First-principles data

Within PBE+D3(BJ), CdMgO4Zn2 (space group P3m1, no. 156) is found to have a mean electron effective mass of 0.17 electron masses. Within PBE, rock-salt SrTe (+3% biaxial strain in the (001) plane) (remark: doubtful) is found to have a mean electron effective mass of 0.38 electron masses. Within optB88-vdW, HfRu2TiO8 (space group P4mm) (remark: doubtful) is found to have a mean electron effective mass of 1.93 electron masses. Within PBEsol, Suzuki phase Cl8MnNa6 (+1.5% uniaxial strain along [110]) (remark: doubtful) is found to have a mean electron effective mass of 6.80 electron masses. Within r2SCAN, wurtzite BeSe is found to have a mean electron effective mass of 0.39 electron masses. YScSi2O7 (space group C2) was studied in LDA, where its mean electron effective mass equals 1.90 electron masses. Within r2SCAN, AsBGaP (space group R3m, no. 160) is found to have a mean electron effective mass of 0.31 electron masses. Within r2SCAN, CuInW2O8 (space group P2) (remark: doubtful) is found to have a mean electron effective mass of 2.07 electron masses. Within PBE, Sc2TaNbO8 (space group P2) (+4.5% shear strain between [010] and [100]) is found to have a mean electron effective mass of 2.19 electron masses. Within r2SCAN, In2AlP2Sb (space group Imm2) (+1% uniaxial strain along [001]) is found to have a mean electron effective mass of 0.09 electron masses. ordered Ge0.75Si0.25O2 (space group P2, no. 3) (+1% biaxial strain in the (001) plane) was studied in GLLB-SC, where its mean electron effective mass equals 0.31 electron masses. Within r2SCAN, AgClLaN (space group R3m, no. 160) is found to have a mean electron effective mass of 0.38 electron masses. ordered Cd0.5Zn0.5Se (space group P3m1, no. 156) was studied in PBE, where its mean electron effective mass equals 0.07 electron masses. Within PBEsol, In4P3As (space group Cm) (remark: doubtful: the gap is so narrow that the bands may be inverted) is found to have a mean electron effective mass of 0.03 electron masses. Cd7S3Se2Te2 (space group Imm2, no. 44) was studied in PBE+D3(BJ), where its mean electron effective mass equals 0.07 electron masses. Within PBE, O2Ti (anatase) is found to have a mean electron effective mass of 0.60 electron masses. When O2Ti (I41/amd) is measured, the electron mass is 1 m_e (anatase, smallest effective mass, slightly oxygen-deficient). BInN4Sc2 (space group P3m1, no. 156) was studied in PBEsol, where its mean electron effective mass equals 0.23 electron masses. Within rVV10, Cl2F2K2Zn (space group I4/mmm, no. 139) is found to have a mean electron effective mass of 0.48 electron masses. cubic BaO3Zr (space group Pm-3m, no. 221) (at 3 GPa) was studied in PBEsol, where its mean electron effective mass equals 0.45 electron masses. AlN2Y (space group P4/mmm, no. 123) was studied in LDA (remark: doubtful), where its mean electron effective mass equals 0.10 electron masses. Within revTPSS, Ge5Si9 (space group R3m, no. 160) is found to have a mean electron effective mass of 0.26 electron masses. Within r2SCAN, O2Si (space group Fddd, no. 70) (+1% biaxial strain in the (001) plane) is found to have a mean electron effective mass of 0.52 electron masses. When O2Si (amorphous) is measured, the electron mass is 0.5 m_e (film, tunnelling effective mass, thermally grown thin oxide, Fowler-Nordheim tunnelling). Within GLLB-SC, a sheet of GeBiInTe4 (-1% biaxial strain in its plane) is found to have a mean electron effective mass of 0.27 electron masses. Within LDA, Ba3O9Ti2Zr (space group Pmm2, no. 25) is found to have a mean electron effective mass of 0.67 electron masses.